Simulation summary

harmonic transition-state theory on RPBE//rev-vdW-DF2 run on dissociation of adsorbed RuO(Me-amd) into adsorbed RuO and adsorbed Me-amd on Ru(0001), Me-amd: N,N'-dimethylacetamidinate finished: lg(k_fwd/s⁻¹) at 200 °C = 13.0, lg(k_fwd/s⁻¹) at 300 °C = 13.1, lg(k_fwd/s⁻¹) at 400 °C = 13.1, log10(k_rev/s⁻¹) at 300 °C, per site at unit coverages = 7.9